compound; case; method; remark; Cl–S bond length [Å]; H···A contact length of the accepted hydrogen bond (D = O) [Å]; height z (z = 0 at the top heavy atom of the adsorbate-free surface) [Å]
amorphous HfO2 with 6.7 OH per nm²; "Cl atom (in ClOS; bonded to S; accepting an H bond from O) of reacted SOCl2 (split into ClO2S (with O from the slab, on Hf) and Cl (on Hf)), coverage 0.84 per nm²"; r²SCAN+rVV10; "one small patch, and a learned potential made the glass; other products may be lower"; 2.30; 2.08; 0.8